DFT results

At the PBEsol on HSE06 geometries level, a substitutional rhodium impurity at the hafnium site (Rh(Hf)) in m-hafnium oxide (charge -2, spin 1/2, about C1 symmetry, nucleus: O with 2 Hf at 1.98 Å and 1 Rh at 2.20 Å, 2.2 Å from the atom with the most spin) shows a ¹⁷O A_iso of -56.0 MHz, a ¹⁷O anisotropic HFCC A_aniso (A∥ = A_iso + 2A_aniso) of -17.4 MHz, a nuclear quadrupole coupling constant of ¹⁷O of -1.90 MHz and a spin density integrated over the atom's Voronoi cell of 0.110 electrons.